Calculated properties

CdTmCsTe₃ (#63), geometry optimized at the r²SCAN+rVV10 level by r²SCAN+rVV10 with independent particles and HSE06's gap, where absorption reaches 1 per μm (remark: by direct transitions alone, 0.17 eV above the indirect gap; 4f levels left out) → theoretical optical bandgap 2.37 eV; vs measured: band gap 2.01 eV (orthorhombic)